DFT results

Q: What does HSE06 give for molybdenum manganese gallium selenide (Mo4MnGaSe8) (F-43m, No. 216) (-3% (111) biaxial strain)?
A: The maximum local spin moment is 3.530 μB.

Task: estimate the mBEEF result for the Fe-Co-Ni compound Fe3Co2Ni7 (C2, No. 5) (-2% (001) biaxial strain).
Answer: magnetic moment 1.44 Bohr magnetons per atom

Q: What does MACE-MPA-0 (machine-learned potential) give for the Sc-Ta-Nb compound ScTaNb (P3m1, No. 156)?
A: The incompressibility is 118 GPa.

Q: What does PET-OMat-S (machine-learned potential) give for the Nb-Ru-Rh-Al compound NbRu2RhAl2 (P4mm, No. 99)?
A: The elastic stiffness coefficient c44 is 90.62 GPa, the Poisson's ratio (Voigt–Reuss–Hill average) is 0.313, the longitudinal wave speed cL in a polycrystal is 5.995 km/s, the aggregate shear-wave velocity VS is 3.126 km/s and the elastic Debye temperature θD is 426.9 K.

Task: estimate the r2SCAN result for magnesium iron boride (MgFe2B2) (I4/mmm, No. 139).
Answer: ΔHf -0.11 eV per atom

Q: What does PET-OMat-S (machine-learned potential) give for the Co-Ni-Cu compound Co4NiCu3 (R-3m, No. 166) (+0.5% (10-10) biaxial strain)?
A: The atomic volume is 11.2 A^3/atom.

Q: What does PET-OMat-S (machine-learned potential) give for the Sc-Nb-Mn-Fe compound ScNbMnFe (P42/mmc, No. 131) (remark: without LO-TO splitting)?
A: The top zone-centre optical mode is 296 1/cm.

Task: estimate the HSE06 result for Sr3MnN3 (P63/m) (no spin).
Answer: calculated Eg 0.00 eV

Task: estimate the HSE06 result for barium yttrium silver oxide (Ba2YAgO4) (P4/mmm, No. 123) (at a pressure of 10 GPa).
Answer: calculated Eg 2.92 eV

Task: estimate the MEAM (force field) result for the Nb-Fe compound Nb8Fe (Fmmm, No. 69) (at a pressure of 8 GPa).
Answer: atomic volume 16.5 A^3/atom

Task: estimate the PBEsol result for the Ti-Fe-Co-Ir compound Ti6Fe2Co3Ir (I4mm, No. 107) (-3% (110) biaxial strain).
Answer: density of electronic states g(E) within roughly 0.4 eV on either side of the Fermi level 0.931 states/eV per atom, spin polarization near EF 14.56 %, maximum local spin moment 0.808 μB, energy difference ΔE with respect to the unstrained lattice 17.36 meV atom⁻¹ and mean biaxial stress (tension positive) -7.006 GPa

Q: What does AFQMC give for CsMgF3 (Pm-3m) (started as Pm-3m)?
A: The incompressibility is 70 GPa.